LaOs4As12 (space group Im-3) by DFT-PBEsol => density of states N(E) averaged over approximately EF ± 0.4 eV 0.568 states/eV per atom
In2Ga2AsSb3 (space group R-3m) by r²SCAN+D3(BJ)-ATM => formation energy -0.03 eV per atom
stannite Cu2HgSnS4, under 8 GPa pressure by DFT (r2SCAN) => a-axis lattice constant 5.429 Å, lattice constant c 10.59 Å, density 6.117 g cm⁻³, average nearest-neighbor distance ⟨dNN⟩ 2.284 Å, minimum first-shell coordination distance d_min of S 2.232 Å, longest S bond length in the first coordination shell 2.497 Å [observed: Cu2HgSnS4 (tetragonal, I-42m) at ambient pressure: a = 5.58 Å, density = 5.66 g/cm³ (X-ray density)]
AgCd2InSe4 (space group I-42m) by evGW@r²SCAN => calculated band gap 1.02 eV
BiMoN3 (space group Ama2), -2% uniaxial strain along [100] by SevenNet-l3i5 (machine-learned potential) => E(ε) − E(0) 2.876 meV per atom, uniaxial stress σ (positive in tension) -2.784 GPa
Pb4MgSeTe4 (space group I4/mmm) by DFT (r2SCAN) => formation energy -0.61 eV per atom
RbTlIn2ICl3 (space group Pm) by DFT-PBEsol => a-axis lattice constant 8.067 Å, b-axis length 4.540 Å, lattice constant c 8.101 Å, density 4.451 g cm⁻³, average nearest-neighbor distance ⟨dNN⟩ 3.015 Å, β angle of the conventional unit cell 108.8 degrees
wurtzite indium monoantimonide by RPA@r²SCAN => ΔE relative to C2/m -269.2 meV per atom
LuCuBi2 (space group P4/nmm), in the LuCuSb2 lattice by AM05 => density of states N(E) averaged over approximately EF ± 0.2 eV 0.253 states/eV per atom
USiS (space group P4/nmm) by rVV10 => total magnetic moment per atom 0.68 μB per atom
W2Sn3S6Se4 (space group P3m1) by TM => calculated band gap 0.00 eV
ZrSiSe4 (space group I41/a) by SevenNet-l3i5 (machine-learned potential) => Voigt–Reuss–Hill shear modulus 26.90 GPa, polycrystalline Young's modulus (Hill) 72.65 GPa, C11 134.0 GPa, C12 60.99 GPa, C13 57.88 GPa, C33 110.8 GPa
PtIrCu2Al2 (space group Fmm2) by PET-OMat-S (machine-learned potential) => formation energy -0.17 eV per atom
MnO (space group Cm), at 2 GPa by N12 => largest local spin magnetic moment μ_spin 4.058 Bohr magnetons [observed: MnO (Fm-3m) at ambient pressure: ordered moment = 4.892 μB (for Mn, bulk)]
CrPt2Ga (space group P4/mmm) by DFT-PBEsol => volume 14.4 Å3/atom
LuGeSi (space group Cmcm) by MACE-MPA-0 (machine-learned potential) (remark: without LO-TO splitting) => highest-frequency Γ mode without LO–TO splitting 367 cm-1
Pd4Cu3Sn2 (space group C2/m) by PBEsol+SOC => calculated band gap 0.00 eV
C24H18N6 (space group P-1), +2.4% biaxial strain in the (010) plane, other dimensions held by HSE06+D3 => calculated band gap 0.58 eV
Ti5Zn2Al (space group I4/mmm) by hybrid DFT (HSE06) => volume 16.0 Å3/atom
CrPt6Pb (space group P4/mmm) by WC => total magnetic moment per atom 0.35 μB per atom
Ta8BP3 (space group P422) by hybrid DFT (HSE06) => calculated band gap 0.00 eV
PbGe2Te3 (space group P21/m) by PET-OMat-S (machine-learned potential) (remark: without LO-TO splitting) => highest-frequency Γ mode without LO–TO splitting 158 cm-1
TiGeO4 (space group I-4m2) by SCAN (remark: doubtful: it includes the strain energy of another functional's geometry) => formation energy -2.59 eV per atom
C2H4S2 (space group Pna21), +1.5% shear strain between [010] and [100] by PET-OMAD-S+D3(BJ) (machine-learned potential) (remark: doubtful: it relaxed to a cell whose proportions differ from the given one's by over 8%) => E(ε) − E(0) 0.200 meV per atom, shear stress 0.029 GPa